Crystal; Symmetry; Method; Result
C10H10N4O8U; P-1; r2SCAN+rVV10 shifted to the HSE06 gap; "principal refractive index at 589 nm (axis inclined 41° to c) 1.58; 589 nm refractive index along an indicatrix axis inclined at 48° to b 1.84; principal refractive index at 589 nm (40° from a) 1.87"
KIrBeH6; P312; r2SCAN shifted to the HSE06 gap; "index of refraction at 589 nm for light polarized perpendicular to the c-axis 2.06; real part of the refractive index for E ∥ c at 589 nm 1.86"